Calculated properties

orthorhombic germanium monosulfide in Pnma by HSE → calculated band gap 1.68 eV [lab value: band gap 1.65 eV]
stannite Cu2HgSiTe4 by GGA-PBE → volume per atom 28.9 A^3/atom
PdO8ICl in R3 by DFT-LDA → calculated band gap 0.15 eV
carbon dioxide in C2 by GGA-PBEsol (remark: doubtful) → effective mass of electrons 1.81 m_e
CdSnO3 in C2/m, +1.2% uniaxial strain along [010] by r²SCAN → cell parameter a 12.10 Å, unit cell dimension b 3.295 Å, c-axis lattice parameter 7.218 Å, crystallographic density Dx 6.738 g cm⁻³, mean NN distance 2.054 Å, shortest Sn–X distance (X in the first shell) 1.984 Å [lab value: unstrained CdSnO3 (perovskite type, Pnma): density 7.615 g/cm³ (X-ray cell volume)]
CdZnS2 in P3m1 by Stillinger-Weber (force field) (remark: without LO-TO splitting) → highest Γ-point phonon frequency 448 cm^-1
HfNbN2 in Pmmn by GGA-PBE → volume per atom 11.2 A^3/atom
VTaCSi in R3m by GGA-PBE → mean density of states in a window of roughly ±0.2 eV centred on EF 0.911 states/eV per atom, average electron speed at the Fermi level 3.443 10⁵ m/s
CoPt3Si8 in Cmmm by GGA-PBE → largest Si–ligand distance in the first coordination shell 3.031 Å
Zn4SSe2Te in Aem2 by PET-OMat-S (machine-learned potential) → compression modulus 54 GPa
SnSTe in R3m, on the lattice of WSTe by PBE+D3(BJ) → mean NN distance 2.693 Å, mean bond length between the Sn site and its 6 nearest neighbours 2.836 Å
2H-indium arsenide, -3% biaxial strain in the (0001) plane by PET-OMAD-S (machine-learned potential) → strain energy Es 18.40 meV atom⁻¹, mean in-plane stress σ∥ (positive = tensile) -3.660 GPa